{"compound": "O2Si", "space_group": "No. 180", "method": "LAK", "energy relative to the P6322 structure [meV/atom]": -9.04}